First-principles data

crystal & space group & system & functional & mean outward shift of the defect site's first shell of neighbours [Å] & largest shift of a host atom [Å] \\
\hline
Ga$_{2}$AlPSb$_{2}$ & P3m1, No. 156 & $\mathrm{Va_{Sb}}$[0] defect (next to 3 Al and 1 Ga), 24 atoms per supercell & GGA-PBE & -0.190 & 0.852 \\
kesterite copper zinc tin sulfide & - & $\mathrm{Sn_{Zn}}$[0] defect, 32 atoms per supercell & GGA-PBEsol & 0.281 & 0.820 \\
In$_{4}$PAs$_{3}$ & I$\bar{4}$2m, No. 121 & $\mathrm{As_{P}}$[0] defect, 32 atoms per supercell & GGA-PBE & 0.065 & 0.065 \\
WMoAl$_{10}$ & P312, No. 149 & $\mathrm{Va_{Al}}$[0] defect (site 4 of 5), 36 atoms per supercell & r²SCAN & -0.033 & 0.122 \\
InGa$_{3}$Al$_{2}$N$_{6}$ & P3m1, No. 156 & $\mathrm{In_{Ga}}$[0] defect (site 2 of 3), 36 atoms per supercell & GGA-PBEsol & 0.156 & 0.158 \\
BaSrNb2O6 & Cmmm & neutral O vacancy (site 2 of 2), 30-atom cell & GGA-PBEsol & -0.016 & 0.066 \\
Mo4S5Se3 & P3m1 & neutral Se vacancy (site 1 of 3), 36-atom cell & PBE+D3(BJ) & -0.031 & 0.032 \\
SiGe$_{5}$N$_{8}$ & Pm, No. 6 & $\mathrm{Va_{Ge}}$[0] defect (site 3 of 5), 28 atoms per supercell & r²SCAN & 0.053 & 0.233 \\